r²SCAN run on Nb₄WCN₄ (P3m1) finished: length of lattice vector a = 2.951 Å, lattice constant c = 14.37 Å